Relaxed structures from a DFT study of randomly placed Si atoms on Al sites in NiAl (Pm-3m); 11.8 per 100 lattice sites, or 24% of the Al sites

They can include metastable forms, forms that only their symmetry keeps from distorting, and reference structures, such as a clean host or a free molecule. Many lattices were held, and may come from another functional. Learned potentials proposed many of the starting structures, and made any amorphous part.

A periodic cell (81 Al, 106 Ni and 25 Si atoms), relaxed in PBEsol with the lattice free:
212
Lattice="-0.002 -11.4056 5.6668 2.8453 -5.7029 -11.3348 14.2208 2.8531 2.8317" pbc="T T T"
Al 4.252 -7.172 -9.964
Al 9.936 -4.297 -9.885
Ni 8.558 -5.759 -8.52
Ni 11.319 -5.76 -8.5
Ni 2.804 -8.596 -8.433
Ni 5.59 -8.506 -8.41
Ni 5.621 -5.773 -8.442
Ni 2.87 -5.726 -8.423
Al 4.278 -12.826 -7.107
Al 4.251 -10.013 -7.074
Al 7.086 -9.969 -7.051
Si 9.965 -9.954 -7.054
Al 7.107 -7.14 -7.065
Al 12.814 -7.13 -7.075
Al 4.294 -4.287 -7.065
Al 7.136 -4.272 -7.113
Al 9.939 -4.275 -7.055
Al 12.813 -4.285 -7.08
Al 15.648 -4.281 -7.057
Si 4.242 -7.115 -7.039
Al 9.956 -7.1 -7.004
Ni 5.679 -14.272 -5.672
Ni 2.765 -14.176 -5.686
Ni 2.758 -11.45 -5.684
Ni 8.626 -11.393 -5.661
Ni 11.412 -8.616 -5.66
Ni 11.418 -5.691 -5.65
Ni 14.285 -2.788 -5.652
Ni 5.612 -11.374 -5.614
Ni 11.374 -11.344 -5.638
Ni 2.851 -8.564 -5.642
Ni 8.525 -8.557 -5.642
Ni 14.303 -8.553 -5.568
Ni 5.609 -8.537 -5.616
Ni 16.935 -8.468 -5.639
Ni 14.323 -5.8 -5.632
Ni 5.76 -5.677 -5.576
Ni 8.433 -5.734 -5.565
Ni 2.752 -5.586 -5.594
Ni 2.812 -2.935 -5.646
Ni 5.73 -2.843 -5.608
Ni 8.48 -2.773 -5.565
Ni 11.362 -2.82 -5.631
Al 4.257 -15.721 -4.276
Al 4.253 -12.879 -4.281
Al 7.098 -12.831 -4.262
Si 9.976 -12.826 -4.261
Al 12.819 -12.839 -4.254
Si 15.713 -10.016 -4.326
Al 4.239 -7.073 -4.261
Si 4.286 -4.268 -4.321
Al 9.962 -4.298 -4.256
Si 7.153 -4.246 -4.265
Si 9.977 -1.413 -4.271
Al 12.825 -1.409 -4.266
Si 15.671 -1.425 -4.307
Al 7.088 -15.699 -4.235
Si 4.23 -10.008 -4.249
Al 7.107 -10.029 -4.246
Si 12.77 -9.965 -4.232
Al 9.945 -9.947 -4.243
Si 7.092 -7.206 -4.243
Al 9.99 -7.128 -4.233
Al 12.809 -7.127 -4.213
Si 15.641 -7.089 -4.169
Al 15.652 -4.256 -4.233
Si 1.396 -4.165 -4.154
Al 12.842 -4.245 -4.245
Ni 8.476 -2.758 -2.986
Ni 14.245 -14.326 -2.872
Ni 8.573 -14.213 -2.886
Ni 11.35 -14.213 -2.871
Ni 2.872 -11.452 -2.852
Ni 11.344 -11.377 -2.853
Ni 14.291 -11.273 -2.894
Ni 14.336 -8.669 -2.913
Ni 2.846 -8.551 -2.933
Ni 5.646 -8.571 -2.932
Ni 8.429 -5.731 -2.923
Ni 2.836 -5.584 -2.926
Ni 5.698 -5.6 -2.938
Ni 5.666 -2.922 -2.903
Ni 11.305 -2.797 -2.884
Ni 2.828 -14.241 -2.794
Ni 5.627 -14.23 -2.793
Ni 5.562 -11.421 -2.841
Ni 8.629 -11.417 -2.846
Ni 8.513 -8.566 -2.838
Ni 11.38 -8.63 -2.809
Ni 11.405 -5.676 -2.832
Ni 14.298 -5.666 -2.806
Ni 3.02 -2.94 -2.809
Ni 14.374 -2.774 -2.777
Al 15.672 -12.857 -1.47
Al 7.12 -12.828 -1.466
Al 4.256 -7.119 -1.452
Al 12.768 -1.42 -1.467
Si 4.252 -12.862 -1.411
Al 9.959 -12.862 -1.415
Al 12.824 -12.824 -1.437
Al 1.429 -9.97 -1.416
Al 7.074 -10.006 -1.447
Si 9.931 -9.992 -1.425
Al 12.816 -10.009 -1.401
Si 15.658 -9.995 -1.376
Al 4.242 -9.942 -1.412
Al 15.628 -7.162 -1.405
Al 1.44 -7.096 -1.406
Al 7.076 -7.129 -1.434
Al 9.947 -7.094 -1.445
Al 12.816 -7.142 -1.419
Al 1.432 -4.252 -1.399
Si 4.314 -4.337 -1.406
Al 7.135 -4.261 -1.433
Si 15.665 -4.28 -1.413
Al 9.918 -4.245 -1.44
Al 12.787 -4.24 -1.444
Al 1.438 -1.475 -1.434
Al 7.105 -1.463 -1.449
Si 4.303 -1.388 -1.443
Al 9.922 -1.416 -1.393
Ni 5.652 -11.479 -0.054
Ni 8.555 -8.591 -0.087
Ni 11.322 -8.603 -0.066
Ni 14.279 -5.644 -0.059
Ni 3.009 -2.85 -0.124
Ni 14.292 -2.825 -0.077
Ni 2.893 -11.454 -0.036
Ni 8.549 -11.447 0.023
Ni 11.29 -11.404 -0.013
Ni 14.336 -11.416 -0.011
Ni 14.271 -8.619 -0.029
Ni 2.842 -8.522 0.015
Ni 5.678 -8.53 -0.017
Ni 5.658 -5.672 -0.037
Ni 8.516 -5.692 -0.027
Ni 11.366 -5.688 -0.028
Ni 2.899 -5.646 -0.018
Ni 5.654 -2.827 -0.05
Ni 11.391 -2.811 0.006
Ni 2.886 -0.062 -0.049
Ni 5.711 -0.053 -0.021
Ni 8.415 -0.028 0.016
Ni 8.454 -2.8 0.058
Ni 11.459 -0.009 0.079
Ni 14.117 -0.009 0.055
Si 12.809 -1.497 1.333
Al 1.429 -12.833 1.448
Al 4.259 -12.819 1.417
Si 7.038 -12.755 1.397
Al 1.435 -9.997 1.423
Al 4.27 -9.967 1.418
Al 7.088 -9.963 1.366
Al 9.926 -9.951 1.425
Al 12.799 -10 1.41
Al 1.411 -7.081 1.412
Al 4.293 -7.111 1.445
Al 7.118 -7.125 1.416
Al 9.926 -7.129 1.415
Al 12.8 -7.143 1.381
Al 7.092 -4.288 1.394
Al 9.953 -4.258 1.41
Al 12.816 -4.293 1.389
Al 1.436 -4.242 1.403
Si 7.078 -1.441 1.438
Al 9.929 -1.425 1.428
Al 9.916 1.386 1.432
Si 12.778 1.451 1.409
Al 15.643 -9.964 1.455
Al 4.27 -4.244 1.475
Al 4.244 -1.445 1.46
Ni 14.073 -0.043 2.748
Ni 14.334 -11.497 2.825
Ni 8.476 -11.441 2.775
Ni 11.3 -11.449 2.767
Ni 11.357 -8.564 2.833
Ni 14.223 -8.55 2.838
Ni 2.839 -8.541 2.834
Ni 2.855 -5.684 2.84
Ni 11.368 -5.715 2.811
Ni 14.234 -5.706 2.829
Ni 11.478 -2.757 2.804
Ni 14.147 -2.743 2.834
Ni 11.481 -0.058 2.784
Ni 14.184 2.768 2.77
Ni 2.894 -11.443 2.873
Ni 5.724 -11.394 2.879
Ni 5.745 -8.598 2.89
Ni 8.483 -8.623 2.897
Ni 5.739 -5.634 2.909
Ni 8.499 -5.63 2.881
Ni 5.769 -2.843 2.882
Ni 8.448 -2.844 2.856
Al 1.41 -9.994 4.249
Al 12.788 -10.011 4.193
Al 7.137 -7.112 4.246
Al 12.801 -4.287 4.213
Al 10.003 -4.24 4.217
Al 4.265 -9.953 4.27
Si 7.108 -9.998 4.268
Al 9.945 -10.02 4.274
Al 4.272 -7.11 4.27
Al 9.959 -7.129 4.266
Al 12.778 -7.132 4.251
Si 12.797 -1.411 4.262
Ni 8.463 -8.575 5.677
Ni 11.393 -8.634 5.7
Ni 14.183 -8.611 5.687
Ni 5.762 -8.543 5.673
Ni 14.205 -5.694 5.666
Ni 11.352 -5.59 5.746
Al 12.787 -7.135 7.064

A periodic cell (81 Al, 106 Ni and 25 Si atoms), relaxed in PBEsol with the lattice free:
212
Lattice="-2.8398 5.7006 -11.3917 2.8301 -11.3901 -5.6879 -14.2037 -2.8593 -0.0032" pbc="T T T"
Al -12.789 -7.141 -15.651
Al -9.962 -7.076 -15.689
Si -4.239 -4.319 -15.706
Al -1.389 -4.296 -15.67
Al -7.111 -7.084 -15.63
Al -4.269 -7.131 -15.636
Al -7.15 -4.282 -15.589
Ni -2.921 -2.974 -14.257
Ni -14.135 -2.832 -14.292
Ni -11.311 -8.501 -14.193
Ni -8.559 -8.473 -14.193
Ni -0.066 -5.755 -14.179
Ni -14.17 -5.662 -14.22
Ni -2.873 -5.666 -14.173
Ni -5.551 -5.592 -14.216
Ni -5.599 -2.927 -14.211
Ni -11.331 -5.653 -14.101
Ni -8.66 -5.704 -14.135
Ni -11.355 -2.877 -14.136
Ni -8.613 -2.776 -14.109
Si -12.84 -4.251 -12.875
Si -7.038 -1.456 -12.868
Al -1.444 -1.382 -12.853
Al -12.76 -10.006 -12.812
Al -9.917 -10.025 -12.806
Al -12.814 -7.158 -12.81
Si -9.977 -7.156 -12.797
Al -4.266 -7.155 -12.786
Al -7.066 -7.088 -12.812
Si -1.45 -7.136 -12.787
Al -7.113 -4.295 -12.819
Si -4.229 -4.268 -12.751
Si -9.936 -4.247 -12.799
Al -1.387 -4.229 -12.803
Al -15.598 -1.423 -12.821
Al -12.806 -1.384 -12.847
Si -10.041 -1.371 -12.833
Al -4.223 -1.401 -12.842
Al -7.121 1.424 -12.825
Al -4.282 1.43 -12.792
Ni -8.637 -5.707 -11.469
Ni -11.391 -5.609 -11.472
Ni -5.67 -2.853 -11.467
Ni -8.562 -2.79 -11.537
Ni -8.518 -0.125 -11.528
Ni -5.719 2.971 -11.513
Ni -0.087 -8.557 -11.374
Ni -11.329 -8.529 -11.435
Ni -8.578 -8.463 -11.426
Ni -0.054 -5.76 -11.419
Ni -2.823 -5.68 -11.435
Ni -14.115 -5.587 -11.424
Ni -5.615 -5.634 -11.417
Ni -11.424 -2.891 -11.441
Ni -2.866 -2.853 -11.425
Ni -11.371 -0.067 -11.362
Ni -5.746 -0.071 -11.448
Ni -2.847 0.02 -11.395
Ni -14.182 2.841 -11.366
Ni -11.354 2.865 -11.371
Ni -8.505 2.916 -11.441
Ni -2.86 2.866 -11.421
Ni -5.682 -8.558 -11.346
Ni -2.816 -8.608 -11.326
Ni -14.081 -2.868 -11.345
Ni -14.145 -0.07 -11.297
Al -12.784 -9.989 -9.972
Al -9.949 -9.978 -10.005
Si -4.335 -9.965 -10.034
Al -7.165 -9.917 -9.963
Al -12.797 -7.138 -9.969
Al -7.114 -7.098 -9.961
Al -4.255 -7.083 -9.953
Si -12.779 -4.307 -9.991
Al -9.923 -4.257 -9.977
Al -7.123 -4.259 -9.987
Al -1.388 -4.23 -9.963
Al -9.923 -1.455 -9.998
Si -12.774 -1.42 -9.957
Al -7.125 -1.446 -9.967
Al -4.274 -1.42 -9.966
Al -1.429 -1.41 -9.999
Al -9.928 1.415 -9.975
Al -7.123 1.414 -10
Al -4.3 1.425 -9.986
Al -4.281 4.268 -9.972
Al -9.993 -7.094 -9.941
Al -1.448 -7.106 -9.928
Al -4.246 -4.238 -9.927
Al -15.608 1.404 -9.938
Al -12.752 1.435 -9.938
Al -1.449 1.416 -9.947
Ni -5.638 -11.299 -8.561
Ni -2.898 -8.678 -8.613
Ni -0.041 -8.593 -8.577
Ni -11.448 -2.871 -8.634
Ni -14.143 -0.085 -8.567
Ni -5.719 -0.014 -8.561
Ni -8.525 2.833 -8.552
Ni -11.329 -11.364 -8.5
Ni -8.552 -11.375 -8.527
Ni -11.359 -8.595 -8.494
Ni -8.616 -8.561 -8.498
Ni -5.578 -8.613 -8.545
Ni -8.528 -5.683 -8.548
Ni -5.687 -5.676 -8.541
Ni -2.833 -5.659 -8.52
Ni 0 -5.709 -8.538
Ni -14.147 -5.555 -8.482
Ni -11.457 -5.585 -8.539
Ni -14.114 -2.928 -8.536
Ni -8.559 -2.811 -8.487
Ni -5.712 -2.838 -8.517
Ni -2.797 -2.789 -8.492
Ni -11.339 -0.123 -8.549
Ni -8.58 -0.058 -8.49
Ni -2.818 -0.049 -8.506
Ni -5.652 2.872 -8.495
Ni -2.905 2.882 -8.493
Al -9.937 -12.879 -7.12
Si -9.97 -9.979 -7.136
Si -4.251 -9.962 -7.079
Al -1.427 -9.959 -7.132
Al 1.43 -9.968 -7.118
Al -7.117 -9.941 -7.128
Al -12.782 -7.131 -7.113
Al -9.983 -7.06 -7.129
Al -7.103 -7.127 -7.132
Al -4.237 -7.092 -7.103
Al -1.44 -7.136 -7.103
Al 1.365 -7.13 -7.092
Al -9.94 -4.266 -7.133
Al -7.131 -4.279 -7.109
Al -4.268 -4.261 -7.094
Al -1.387 -4.256 -7.138
Si -12.713 -4.242 -7.086
Al -12.768 -1.466 -7.081
Si -9.958 -1.468 -7.145
Al -7.099 -1.419 -7.076
Al -4.311 -1.435 -7.087
Si -1.458 -1.401 -7.118
Al -9.968 1.439 -7.117
Al -7.127 1.402 -7.129
Al -4.276 1.385 -7.144
Al -1.415 1.42 -7.12
Ni -0.046 -11.453 -5.78
Ni -8.576 -11.359 -5.776
Ni -11.33 -11.375 -5.733
Ni -2.835 -11.361 -5.709
Ni -5.647 -11.344 -5.739
Ni -11.303 -8.574 -5.703
Ni -8.621 -8.557 -5.736
Ni -5.618 -8.582 -5.74
Ni -2.85 -8.641 -5.653
Ni -14.176 -2.973 -5.74
Ni -2.759 -2.85 -5.688
Ni 0.022 -2.735 -5.722
Ni -11.263 -0.149 -5.681
Ni -8.618 -0.057 -5.655
Ni -14.187 -0.04 -5.704
Ni -2.849 -0.008 -5.696
Ni -0.048 -8.623 -5.644
Ni -8.564 -5.687 -5.588
Ni -5.727 -5.674 -5.635
Ni -11.385 -5.572 -5.622
Ni -2.787 -5.627 -5.634
Ni -0.048 -5.631 -5.64
Ni -11.298 -2.874 -5.588
Ni -5.751 -2.911 -5.624
Ni -8.626 -2.811 -5.616
Ni -5.674 0.095 -5.591
Al -9.921 -10.011 -4.268
Al -7.118 -9.967 -4.295
Si -9.939 -7.181 -4.304
Al -7.106 -7.191 -4.307
Al -12.775 -7.12 -4.299
Al -4.251 -7.146 -4.267
Al -1.417 -7.138 -4.27
Al 1.397 -7.133 -4.27
Si -9.919 -4.287 -4.294
Si -7.071 -4.297 -4.253
Si -1.431 -4.229 -4.259
Al -12.808 -1.446 -4.251
Al -7.109 -1.412 -4.266
Al -4.282 -1.44 -4.279
Al -1.445 -1.403 -4.266
Si -4.197 1.402 -4.264
Al -1.392 1.407 -4.264
Si -12.822 -4.277 -4.223
Al -4.253 -4.273 -4.245
Si -9.938 -1.366 -4.169
Ni -11.285 -5.674 -3.011
Ni -8.545 -5.689 -2.97
Ni -11.296 -2.928 -2.956
Ni -8.561 -2.929 -2.976
Ni -2.828 -5.695 -2.854
Ni -0.044 -5.59 -2.905
Ni -5.71 -2.862 -2.856
Ni -0.041 -2.823 -2.866
Ni -5.723 0.102 -2.892
Ni -5.724 -5.775 -2.813
Ni -14.189 -2.966 -2.822
Ni -2.832 -2.775 -2.789
Ni -2.871 -0.057 -2.797
Si -4.351 -1.406 -1.464
Al -12.704 -4.331 -1.403
Al -9.929 -4.287 -1.392
Al -7.127 -4.272 -1.415
Al -9.93 -1.433 -1.432
Al -7.133 -1.428 -1.449
Si -1.376 -1.425 -1.413
Ni -0.003 -0.072 -0.037

A periodic cell (81 Al, 106 Ni and 25 Si atoms), relaxed in PBEsol with the lattice free:
212
Lattice="-0.0087 -5.6659 11.3996 -8.5292 8.5152 5.7145 -11.3632 -8.5123 -2.8478" pbc="T T T"
Si -12.716 -7.126 -1.455
Al -9.933 -7.105 -1.41
Ni -14.095 -5.718 -0.159
Ni -11.382 -5.59 -0.122
Ni -11.404 -8.478 -0.03
Ni -8.633 -5.591 -0.02
Ni -8.607 -2.927 0.008
Ni -5.679 -2.846 0.03
Al -9.96 -7.07 1.409
Al -15.591 -4.315 1.399
Si -9.961 -4.291 1.429
Al -7.097 -4.285 1.4
Al -7.114 -1.45 1.428
Al -12.776 -1.449 1.444
Al -9.958 -1.398 1.43
Al -4.251 -1.438 1.43
Al -1.411 -1.414 1.394
Al -12.785 -7.044 1.452
Al -12.804 -4.303 1.475
Al -4.262 -4.283 1.452
Si -4.275 1.463 1.467
Ni -2.814 0.109 2.74
Ni -11.277 -2.946 2.835
Ni -2.787 -2.85 2.826
Ni -17.092 0.045 2.823
Ni -8.476 0.084 2.79
Ni -5.701 0.113 2.762
Ni -5.752 2.797 2.804
Ni -8.557 -8.489 2.867
Ni -11.374 -8.365 2.934
Ni -5.736 -5.654 2.89
Ni -8.597 -5.585 2.947
Ni -8.576 -2.971 2.894
Ni -17.028 -2.927 2.85
Ni -14.251 -2.892 2.885
Ni -5.717 -2.885 2.876
Ni -14.169 0.042 2.905
Ni -11.41 0.052 2.888
Ni -8.467 2.888 2.919
Ni -14.31 -5.723 3.017
Ni -11.237 -5.657 2.983
Al -9.936 -1.389 4.23
Al -7.103 -1.382 4.244
Al -4.247 -1.377 4.247
Si -10.014 4.245 4.222
Al -12.771 -9.958 4.275
Al -9.971 -9.934 4.259
Si -9.868 -7.122 4.28
Al -7.096 -7.122 4.282
Si -12.791 -7.033 4.287
Al -4.221 -4.267 4.264
Si -15.64 -4.2 4.296
Al -12.778 -4.249 4.299
Si -7.078 -4.24 4.267
Al -12.782 -1.455 4.274
Al -18.483 -1.438 4.275
Al -15.651 -1.387 4.28
Al -1.418 -1.37 4.293
Al -15.659 1.445 4.285
Si -12.773 1.421 4.298
Al -9.928 1.412 4.267
Al -7.107 1.421 4.345
Al -4.242 1.432 4.258
Si -7.041 4.221 4.317
Al -12.807 4.281 4.322
Si -9.982 -4.189 4.357
Ni -14.181 -8.413 5.642
Ni -11.381 -8.388 5.593
Ni -14.301 -5.705 5.604
Ni -11.282 -5.718 5.605
Ni -8.549 -5.601 5.595
Ni -5.747 -5.623 5.645
Ni -5.716 -2.864 5.616
Ni -8.614 2.972 5.636
Ni -11.309 -11.435 5.693
Ni -8.566 -8.491 5.67
Ni -17.065 -2.902 5.708
Ni -14.263 -2.878 5.67
Ni -8.544 -2.856 5.673
Ni -2.834 -2.809 5.682
Ni -8.566 -0.069 5.748
Ni -17.075 0.006 5.727
Ni -11.366 0.004 5.693
Ni -5.648 0.038 5.743
Ni -14.171 0.065 5.665
Ni -14.147 2.785 5.681
Ni -11.332 2.864 5.681
Ni -8.61 5.543 5.661
Ni -11.281 5.561 5.745
Ni -11.294 -2.806 5.75
Ni -2.84 0.101 5.804
Ni -5.603 2.85 5.79
Al -12.786 -9.906 7.082
Al -9.997 -9.889 7.086
Al -7.115 -7.082 7.13
Al -4.268 -7.057 7.117
Al -12.785 -4.265 7.087
Al -4.269 -4.253 7.08
Al -1.452 -4.276 7.127
Al -7.107 -4.246 7.146
Al -18.505 -1.394 7.14
Al -15.65 -1.428 7.14
Al -12.822 -1.408 7.117
Si -9.947 -1.419 7.129
Al -7.075 -1.43 7.106
Al -4.261 -1.442 7.124
Al -15.657 1.438 7.13
Al -9.924 1.425 7.097
Al -7.146 1.427 7.129
Al -7.132 4.242 7.121
Al -15.625 -7.065 7.182
Al -12.776 -7.066 7.154
Al -9.965 -7.081 7.167
Al -15.616 -4.264 7.17
Al -9.932 -4.271 7.168
Al -12.78 1.421 7.168
Si -4.345 1.354 7.177
Si -9.949 4.242 7.19
Ni -11.348 -14.114 8.535
Ni -8.605 -11.327 8.531
Ni -5.645 -8.543 8.504
Ni -11.365 -2.817 8.528
Ni -11.284 0.005 8.539
Ni -5.638 2.879 8.501
Ni -11.4 -11.297 8.63
Ni -14.182 -8.513 8.594
Ni -8.571 -8.535 8.568
Ni -8.526 -5.686 8.582
Ni -17.164 -5.591 8.565
Ni -14.144 -5.616 8.625
Ni -11.41 -5.605 8.616
Ni -5.651 -5.633 8.587
Ni -2.901 -5.637 8.602
Ni -17.172 -2.934 8.556
Ni -14.168 -2.876 8.594
Ni -2.885 -2.875 8.586
Ni -8.516 -2.753 8.563
Ni -5.682 -2.82 8.647
Ni -14.246 0.002 8.553
Ni -8.562 -0.044 8.571
Ni -5.702 -0.027 8.582
Ni -11.267 2.806 8.585
Ni -8.577 2.869 8.598
Ni -8.535 5.623 8.571
Ni -11.388 -8.601 8.659
Si -9.909 -9.917 9.919
Si -4.276 -4.238 9.946
Al -12.792 -1.374 9.949
Al -7.093 1.438 9.948
Si -7.115 4.244 9.922
Si -12.852 -9.876 9.968
Al -7.09 -9.927 9.966
Al -15.669 -7.073 9.999
Al -12.78 -7.098 10.017
Al -9.958 -7.063 10.009
Al -7.1 -7.102 9.996
Al -4.262 -7.103 10.014
Si -18.503 -4.284 9.992
Al -7.126 -4.271 9.964
Al -15.649 -4.244 10.004
Si -12.78 -4.215 9.986
Al -9.938 -4.224 9.999
Al -1.426 -4.231 9.97
Al -15.664 -1.448 9.986
Al -9.974 -1.435 10.007
Si -7.1 -1.413 9.977
Al -4.226 -1.39 9.992
Al -12.805 1.414 9.982
Si -9.938 1.393 9.988
Al -9.961 4.282 10.018
Ni -8.522 0.015 11.307
Ni -5.731 -0.019 11.349
Ni -11.321 -8.646 11.383
Ni -14.202 -8.548 11.405
Ni -17.146 -5.588 11.443
Ni -14.175 -5.634 11.378
Ni -11.415 -5.599 11.384
Ni -2.914 -5.514 11.436
Ni -17.169 -2.912 11.431
Ni -5.686 -2.903 11.414
Ni -14.138 -2.815 11.407
Ni -11.458 -2.798 11.423
Ni -8.448 -2.814 11.394
Ni -11.362 0.015 11.43
Ni -11.293 2.762 11.363
Ni -8.504 2.847 11.375
Ni -8.463 5.57 11.41
Ni -8.504 -5.622 11.46
Ni -5.637 -5.547 11.456
Ni -2.848 -2.885 11.463
Ni -14.189 -0.043 11.463
Al -15.63 -7.072 12.832
Al -12.803 -4.258 12.841
Al -15.615 -4.236 12.839
Al -9.972 -4.204 12.833
Si -7.162 -4.222 12.819
Al -15.667 -1.427 12.825
Si -12.792 -1.392 12.832
Al -9.928 -1.411 12.819
Al -7.118 -1.38 12.815
Al -4.301 -1.394 12.825
Si -18.491 -4.225 12.899
Al -9.918 1.417 12.892
Al -7.125 1.392 12.862
Ni -14.144 -2.819 14.263
Ni -11.437 -2.794 14.279
Ni -5.729 -0.056 14.319
Ni -11.386 -0.045 14.252
Ni -8.462 2.919 14.304
Ni -8.528 -0.102 14.388
Al -7.125 1.396 15.714
Al -9.974 1.452 15.703
